Calculated properties

[RPBE//rev-vdW-DF2] RuCl2(CO)3 on Al-terminated RuAl(100) with 14.9 preadsorbed Al atoms per nm², supercell area of 1.61 nm² (remark: the same calculation in rev-vdW-DF2 missed its lab check on clean surfaces; the surface itself rearranges; it may split as it lands; an adsorbed state may be short-lived; the layer is metastable; the clean surface's cell may differ in width): coverage-induced change in adsorption energy from the clean surface (positive if weaker) = 1.60 eV
[DD-RSH-CAM] cubic ordered ZnSe0.25S0.75 (P-43m, No. 215), Zn-site Fe, ordered alloy: nearest-neighbour Fe–S distance, charge state +1 = 2.31 Å, iron displacement from the lattice site in the +1 charge state = 0.00 Å, nearest-neighbour Fe–S distance, charge state 0 = 2.39 Å, iron displacement from the lattice site in the 0 charge state = 0.04 Å
[TASK] V_Si near the interface of a pseudomorphic Si0.75Ge0.25 epilayer on Si(001), within Si0.75Ge0.25, 3.4 Å from interface no. 1 (remark: one site in one model; a nearby site is lower; a lower state of another sort isn't counted; the same calculation in HSE06 missed its lab check): ε(0/-2) − E_VBM, Si0.75Ge0.25 = 0.22 eV
[r2SCAN] wurtzite zinc oxide (P63mc, No. 186), Zn-site vanadium, lowest-energy configuration for each charge state (remark: not checked against measurements): lowest eigenvalue of the elastic dipole tensor in charge state +2, with the Fermi level at the VBM (positive for lattice expansion) = 4.8 eV, P2 (principal elastic dipole components ordered P1 ≤ P2 ≤ P3, positive = expansive), q = +2, EF = E_VBM = 7.0 eV, largest principal value of the elastic dipole tensor in charge state +2 with the Fermi level at the VBM (positive for lattice expansion) = 7.8 eV
[PBE0-D3(BJ)/SMD//B3LYP-D4] Si–C bond-breaking reaction of Si(OH)F2-CH2SiH3 (a cluster modeling SiC or SiCO) with NH2O⁻ in water, 3 additional explicit H₂O, etchant at 1 mol L⁻¹, associative reaction path (remark: this method missed its lab check): effective activation Gibbs energy at 25 °C (maximum rise above the lowest preceding minimum, reactants and off-path minima included) = 113.9 kJ/mol, log₁₀(k_TST/s⁻¹) per bond (25 °C, [etchant] = 1 M) = -7.2
[rev-vdW-DF2] bare GaN(10-10) surface, ordered monolayer of the thiol C12H23F3S (R-SH → RS* + H*, R = 12,12,12-trifluorododecyl, H* on a surface anion), 4.06 molecules/nm², 2 per cell (remark: not checked against measurements): energy of reaction per attached molecule starting from the unfunctionalised substrate and the gas (negative if downhill) = -3.66 eV, energy change per unit area on reaction of the gas with the uncoated surface (negative if energy is released) = -14.8 eV/nm²
[ωB97X-D3(BJ)] gas-phase proton-transfer reaction HfCl3I + HI → HfCl2I2 + HCl: reacting Hf-Cl bond length in reactant 1 = 2.31 Å, Mayer bond order of the reacting Hf-Cl bond in the first reactant = 1.18, Hirshfeld partial charge on the Hf atom of the first reactant = 0.59 e, length of the reacting H–I bond in the second reactant = 1.61 Å, Mayer's bond order for the reacting hydrogen-iodine bond in the second-listed reactant = 0.99
[rev-vdW-DF2] As in place of one Ti atom 0.8 Å below the Si/Ti-terminated TiSi(210) surface, axes b < c < a, As relaxes off the site (remark: this method missed its lab check on pure metals): substitution energy of As for Ti (As referenced to gas-phase AsH3 minus 3/2 H2, Ti to solid Ti) = 1.52 eV, E_seg (vs. equivalent site 5.1 Å deep, negative when this site is preferred) = -1.52 eV
[RPBE//rev-vdW-DF2] bond scission in adsorbed Ti(CH3)Cl3 yielding Ti(CH3)Cl2* + Cl* on the Si/Ti-terminated (131) plane of the C54 polymorph of TiSi2 (Miller indices for a < b < c) (remark: the barrier may be too low, as DFT didn't follow the whole path; it probably has a faster way to split): activation energy from the adsorbed reactant = 0.13 eV, transition-state energy referenced to the vapour-phase reactant = -1.35 eV
[B2GP-PLYP-D3(BJ)//ωB97X-D3(BJ)] gas-phase dissociative ionization e⁻ + Cu(nacnac)(SMe2) → Cu(nacnac) + Me2S⁺ + 2 e⁻, nacnac: N,N'-dimethyl-2,4-pentanediiminato (remark: not checked against measurements): thermodynamic threshold energy at 0 K = 9.55 eV
[r2SCAN] amorphous InZnO_x (In/Zn = 5/1), O atom (bonded to 4 In; 3.02 Å from the defect) at interstitial H (charge -1; as a hydroxyl; nearest metals Zn at 2.4 Å, In at 2.6 Å, In at 2.6 Å, In at 2.7 Å and In at 2.9 Å) (remark: such values missed their lab check; a learned potential made the glass; metals trap two of the electrons, and in HSE06 such forms are almost never as stable as charge +1; includes a lasting rearrangement of the glass): nuclear quadrupole coupling constant C_Q of ¹⁷O = 2.59 MHz, quadrupolar asymmetry parameter ηQ = 0.65
[LAK on r2SCAN geometries] amorphous InGaO_x (In/Ga = 2/1), O atom (neighbours In at 2.02 Å (which has 4 O), In at 2.09 Å (5 O), In at 2.12 Å (4 O); 3.28 Å from the defect) at interstitial H (charge -1; as H on metal; nearest metals In at 1.8 Å, In at 2.0 Å, Ga at 2.7 Å, In at 3.5 Å and In at 3.6 Å) (remark: such values missed their lab check; a learned potential made the glass; usually not the lowest form at this charge; includes a lasting rearrangement of the glass): nuclear quadrupole coupling constant C_Q of ¹⁷O = 5.65 MHz, quadrupolar asymmetry parameter ηQ = 0.35
[DD-PBE0 on HSE06 geometries] zinc-blende gallium arsenide, Ga-site W, charge 0, spin 1/2, about D2d symmetry, nucleus: As with 4 Ga at 2.45 to 2.46 Å, 4.7 Å from the atom with the most spin, mean of 4 alike (remark: the ground state is unsure; the isotropic part lacks core polarization): ⁷⁵As isotropic hyperfine coupling constant a_iso = 5.54 MHz, axial hyperfine interaction parameter b for ⁷⁵As (where A∥ = a + 2b) = 0.64 MHz
[r2SCAN ΔSCF on r2SCAN+rVV10 geometries] non-crystalline HfO2 carrying 6.7 fluorine atoms per nm² of surface, Cl atom (bonded to Hf; one of 3 alike) of intact adsorbed HfCl4, 0.84 nm⁻² coverage (remark: its lab check passed, but had no case like this; one small patch, and a learned potential made the glass; the surface is metastable, as it has a lower form; a bond of the surface opens): binding energy Eb of the chlorine 2p3/2 level with respect to the vacuum level of the surface without adsorbates (calibrated to one measured line) = 204.08 eV
[r2SCAN+rVV10] silicon (100) surface in the 2×1 reconstruction with one hydrogen atom at each end of every dimer, etch step (*Si)2(*SiH)SiF + HF(g) + H2O(g) → (*Si)(*SiH)SiF2 + *SiH + H2O(g) (HF breaking the Si-Si back bond, with H2O as the proton's relay; doped with P; P in place of a subsurface Si, two bonds from the site), cell area 1.18 nm² (remark: this method missed its lab check on barriers; a state is metallic, and so sensitive to the k-mesh; for very heavy doping, and the dopant's effect is uncertain by about 0.1 eV): activation energy from the adsorbed state = 1.18 eV, barrier height relative to the separated reactants = 0.24 eV
[r2SCAN+rVV10] polar orthorhombic (Pca21) HfO2 with Mg on 6.25% of the cation sites and Nb on 12.5% of the cation sites, zero stress, one Hf26Nb4Mg2O64 SQS supercell, coherent switching path through the t-phase (remark: this method missed its lab check; the tetragonal structure is distorted; real films switch at far lower fields): ideal coercive field from the steepest point of the switching energy profile, forward = 12.5 MV/cm, intrinsic switching field from the maximum slope of the energy path, backward = 14.0 MV/cm
[harmonic transition-state theory on rev-vdW-DF2] Si(CH3)2* → SiCH3* + CH3* on the Al/Cu-terminated θ-CuAl2(101) surface (remark: this method missed its lab check on barriers): log10 of the forward rate coefficient in s⁻¹ at 200 °C = 1.5, log10 of the forward rate coefficient in s⁻¹ at 300 °C = 3.3, log10 of the forward rate coefficient in s⁻¹ at 400 °C = 4.6, log10 of the reverse rate coefficient in s⁻¹ per surface site at 300 °C, for unit coverages of the reacting species = 4.0
[HSE06] alpha-silicon nitride (P31c, No. 159), Si-site Sn, 6c Wyckoff site, 4 N neighbors, mean distance 1.74 Å (remark: a charge may not be stable; a further charge may be stable; the carriers may be the host's own): minimum stable charge q_min = -4 e
[r2SCAN-D4/SMD//B3LYP-D4] aqueous cleavage of the Si-As bond of SiH2(OH)-AsH2 (a cluster model of arsenic-doped silicon) by water (helped by NH3), 3 additional explicit H₂O, etchant at 1 mol L⁻¹, associative reaction path (remark: this method missed its lab check): free energy of the pre-reaction complex with respect to the isolated reactants at 25 °C = 5.6 kJ/mol, activation free energy ΔG‡ from the isolated reactants to TS1 at 25 °C (H transfer with formation of the Si-O bond) = 43.8 kJ/mol, free energy of intermediate 1 (adduct) at 25 °C with respect to the separated reactants = 28.3 kJ/mol, Gibbs free energy of TS2 (Si–As bond cleavage) relative to the separated reactants at 25 °C = 31.9 kJ/mol, free energy of intermediate 2, with the bond cleaved and a new group on the centre, relative to the isolated reactants at 25 °C = -2.0 kJ/mol, ΔG(separated reactants → H-transfer TS3) at 25 °C = 1.1 kJ/mol
[RPBE on rescaled r2SCAN geometries] Cu (Fm-3m), cleavage through a sheet of Mo on Cu sites in the (100) plane, 3.92 Mo per nm² or 1 per 4 primitive cells of the plane, neutral cell, cut between atomic planes 1.79 Å apart (remark: the same calculation in r2SCAN missed its lab check): segregation energy per Mo atom from the bulk to the relaxed fracture surface (negative for an embrittler) = 0.62 eV, relative shift of the relaxed separation work from the pure-crystal value = 14.8 %
[r2SCAN] rutile titanium dioxide (P42/mnm, No. 136), Ti-site Ni, spin state with total moment 1 μB for defect charge -1 and 2 μB for defect charge -2 (remark: depends on the cell's size; such values missed their lab check): Franck–Condon energy EFC in final charge state -1, from the ground-state geometry of initial charge state -2 = 0.84 eV, Huang–Rhys factor in charge state -1, starting from the geometry of charge state -2 = 16, ħΩ (charge -1, -1/-2 configuration coordinate) = 43 meV, Franck–Condon energy EFC in final charge state -2, from the ground-state geometry of initial charge state -1 = 0.95 eV, Huang–Rhys factor in charge state -2, starting from the geometry of charge state -1 = 18, ħΩ (charge -2, -1/-2 configuration coordinate) = 44 meV
[RPBE on r2SCAN geometries] F-modified Al(100) (12.6 F nm⁻² added to the bare surface), recoil ejection of Al from the surface, kick along the outward normal to the Al atom, which has 6 Al-F and 2 Al-Al bonds to the surface and lies 1.16 Å below the highest atom, 1.27 nm² cell at 0 K (remark: the same calculation in r2SCAN missed its lab check on differences between elements' cohesive energies): ΔE for removal of neutral Al to infinity (all atoms frozen) = 10.62 eV
[rev-vdW-DF2] reaction Ru(hfac)2(CO)2(g) + 5/3 O3(g) → Ru(s) + 2 CF3CHO(g) + 3 CF2O(g) + CO2(g) + 4 CO(g), hfac: hexafluoroacetylacetonate (remark: this method missed its lab check, putting depositions too far uphill): ΔE_rxn (electronic) = -6.53 eV, ΔG_rxn (200 °C, each gas at 1 bar) = -13.02 eV, ΔG_rxn (300 °C, each gas at 1 bar) = -14.27 eV, ΔG_rxn (400 °C, each gas at 1 bar) = -15.50 eV
[r2SCAN+rVV10] amorphous phase of Al2SiO5, reaction Al-O + HBr → Al-Br + H-O of one molecule with one Al-O bond, at one 2.09 Å bond picked for a low transition state, with the attacked Al bonded to 5 O, and the leaving O to 1 Si and 2 Al at angles of 92° and 132° to the bond, before the molecule comes (remark: a learned potential made the glass): net Bader charge of the aluminum atom under attack = 2.51 e, AIM charge on the departing oxygen atom = -1.66 e
[r2SCAN ΔSCF on r2SCAN+rVV10 geometries] bare Pt(111), C atom (bonded to O and 2 C) of intact adsorbed acetylacetone (enol), coverage 0.94 per nm² (remark: its lab check passed, but had no case like this): C 1s core-level binding energy (CLBE, Fermi-level reference, aligned to one measured peak) = 285.74 eV
[optB86b-vdW] 3-layer stack of α-In2Se3-type In2S3 (fourfold side down) in AbBcA BaAcB AbBcA stacking, stacking sequence read from the bottom up, capital letters denote anions (remark: not checked against measurements; rough, as the gap is nearly or fully closed): out-of-plane potential difference (top minus bottom, in vacuum) = -2823.3 mV, 2D electric polarization along the upward surface normal = -24.998 pC/m
[RPBE] Cu at the Rh(111)/N-terminated wurtzite AlN(000-1) coincidence interface, solute coverage 1 atom per 0.75 nm², 4:3 coincidence cell, 30° rotation, AlN strained -0.1% and -0.1% (remark: the same calculation in r2SCAN missed its lab check; an idealized interface, with no sites tried inside the AlN; includes a transfer of charge that parted faces wouldn't have): free-surface minus interface segregation energy per solute atom (Rice-Wang, negative = embrittling), with the solute on the AlN fracture surface = -0.06 eV
[G0W0@ωB97X-D3(BJ)//ωB97X-D3(BJ)] gaseous RuH2F, name: fluorodihydridoruthenium (remark: not checked against measurements; a species has a lower, rearranged form): binding energy of the occupied level numbered 7 from the HOMO, degenerate sets counted once = 12.2 eV, binding energy of the occupied level numbered 8 from the HOMO, degenerate sets counted once = 12.7 eV, binding energy of the occupied level numbered 9 from the HOMO, degenerate sets counted once = 14.0 eV, binding energy of the occupied level numbered 10 from the HOMO, degenerate sets counted once = 14.5 eV, binding energy of the occupied level numbered 11 from the HOMO, degenerate sets counted once = 15.1 eV, binding energy of the occupied level numbered 12 from the HOMO, degenerate sets counted once = 34.9 eV
[rev-vdW-DF2] reaction AlH(CH3)2* → AlH(CH3)* + CH3* on Al/Rh-terminated RhAl(110) precovered with 11.9 F per nm², supercell area of 1.01 nm² (remark: the layer has a lower arrangement that the search missed; the surface itself rearranges; may include a further rebuilding of the surface): TS Al···C distance (bond cleavage) = 2.52 Å, ν_imag of the transition state (magnitude, slab frozen) = 102 cm⁻¹, net Bader charge on the adsorbate in the activated complex = 1.04 e, zero-point energy correction to the forward activation energy = -0.02 eV
[r2SCAN with a full core hole] amorphous InGaZnO4 of low density (5.53 g/cm³), O atom (neighbours Ga at 1.83 Å (which has 4 O), Zn at 1.91 Å (4 O), Zn at 1.97 Å (4 O); 2.53 Å from the defect) at an O vacancy (charge 0; the missing O was bonded to 2 In and 2 Zn; nearest metals In at 1.6 Å, In at 1.9 Å, Zn at 2.4 Å, Zn at 3.1 Å and Ga at 3.6 Å), 1 eV broadening, energy scale calibrated to ZnO's measured peak (remark: such values missed their lab check; a learned potential made the glass): oxygen K-edge XAS onset (0.25 Mb cross-section threshold) = 531.75 eV, center of gravity of the O K-edge absorption from 528 to 548 eV = 538.30 eV, energy position E_max of the only O K-edge XAS maximum = 534.6 eV
[HSE06 on r2SCAN geometries] In2O3 (amorphous), O atom (bonded to 4 In at 2.14 to 2.32 Å), undefected host, quenched structure no. 7 (remark: such values missed their lab check; a learned potential made the glass): nuclear quadrupole coupling constant C_Q of ¹⁷O = 2.44 MHz
[harmonic transition-state theory on rev-vdW-DF2] the reaction Ir(CH2CHCH2)2* + O* → Ir(CH2CHCH2)(CH2CHCH)* + OH* on Ir(100) (remark: this method missed its lab check on barriers): log10(kf/s⁻¹) at 200 °C, per site at unit coverages = 5.9, log10(kf/s⁻¹) at 300 °C, per site at unit coverages = 7.0, log10(kf/s⁻¹) at 400 °C, per site at unit coverages = 7.9, log10 of the reverse rate coefficient in s⁻¹ per surface site at 300 °C, for unit coverages of the reacting species = 3.5